ordered Zr<sub>0.25</sub>Ti<sub>0.75</sub>S<sub>2</sub>, nanosheet; PBEsol; electron affinity (EA): 5.77 eV
yttrium chromite in R-3c, rhombohedral; r²SCAN; calculated band gap E<sub>g</sub>: 2.52 eV
Zn<sub>2</sub>SrSb<sub>2</sub> in P-3m1, trigonal, at 6 GPa; PBEsol (remark: doubtful); DOS within ~0.2 eV of E<sub>F</sub>: 0.043 states/eV per atom
manganese disulfide in Pnma, orthorhombic, +1.6% biaxial strain in the (001) plane, other dimensions held; PBEsol; DOS within ~0.4 eV of E<sub>F</sub>: 0.439 states/eV per atom; maximum local spin moment: 2.213 μ_B; E<sub>strained</sub> − E<sub>unstrained</sub>: 4.519 meV/atom; average in-plane normal stress (+ tensile, − compressive): 2.801 GPa [measured: unstrained MnS2 (Pa-3): ordered moment = 5 μB (for Mn, 4.2 K)]
β-nickel monoaluminide; PBE; bulk elastic modulus: 161 GPa [measured: bulk modulus = 166 GPa]
Ru2CoNiSi8 in C2/m; r²SCAN; DOS within ~0.4 eV of E<sub>F</sub>: 0.194 states/eV per atom
PtRu<sub>9</sub> in P-6m2, hexagonal, -0.5% biaxial strain in the (10-10) plane; r²SCAN; DOS within ~0.2 eV of E<sub>F</sub>: 0.837 states/eV per atom; E<sub>strained</sub> − E<sub>unstrained</sub>: 1.416 meV/atom; average in-plane normal stress (+ tensile, − compressive): -3.334 GPa
SbFeO<sub>3</sub> in R3c, rhombohedral; PET-OMat-S (machine-learned potential) (remark: not the ground state); elastic tensor component C<sub>44</sub>: 11.70 GPa; ν (Hill average): 0.327; polycrystalline longitudinal elastic wave velocity v<sub>l</sub>: 3.893 km s⁻¹; S-wave velocity of the polycrystalline material: 1.974 km s⁻¹; elastic-constant Debye temperature T<sub>D</sub>: 275.4 K
In<sub>2</sub>Co<sub>3</sub> in P-3m1, trigonal; PBE (remark: not the ground state); atomic volume: 16.1 Å³/atom
HfZrO4 in P-4m2, +1.6% biaxial strain in the (001) plane; LDA; atomic volume: 11.0 Å³/atom
CO2 in P6222; r²SCAN; calculated E<sub>g</sub> (direct): 7.019 eV
NbLaSr<sub>2</sub>O<sub>6</sub> in Pmm2, orthorhombic, -3% biaxial strain in the (001) plane; PBE0@PBE; calculated band gap E<sub>g</sub>: 4.71 eV
HfSiC<sub>2</sub> in P6<sub>3</sub>mc, hexagonal, +1.5% biaxial strain in the (10-10) plane; PBEsol; E<sub>strained</sub> − E<sub>unstrained</sub>: 5.613 meV/atom; average in-plane normal stress (+ tensile, − compressive): 4.620 GPa
Mg2SSe in P-4m2; HSE06; calculated band gap E<sub>g</sub>: 3.74 eV
WHfN<sub>2</sub> in P-6m2, hexagonal, -1.6% uniaxial strain along [0001]; PET-MAD-S 1.6 (machine-learned potential); E<sub>strained</sub> − E<sub>unstrained</sub>: 4.478 meV/atom; uniaxial stress σ (positive in tension): -8.285 GPa
SnSi<sub>5</sub>Ge<sub>6</sub> in Pm, monoclinic, +0.8% uniaxial strain along [100]; LDA; calculated E<sub>g</sub> (direct): 0.335 eV